First-principles data

DFT (r2SCAN) gives hexagonal Au1 Cd1 Sc1 [P6̄2m] a shear modulus of 31 GPa and a Young's modulus of 83 GPa.
the Bethe-Salpeter equation (on r2SCAN's bands, from HSE06's gap) predicts that tetragonal B1 K3 P2 [P4₂/mnm] (gap: HSE06) has a photon energy of the first bright exciton (counted from HSE06's gap) of 2.25 eV.
r2SCAN, by a search for non-collinear orders predicts that CdMn3S4 [Pmn21] has a net moment with spins free to turn of 0.00 μB per formula unit.
r2SCAN+rVV10 gives monoclinic Cu1 Ni1 S6 [P2/m] a formation energy of -0.20 eV/atom.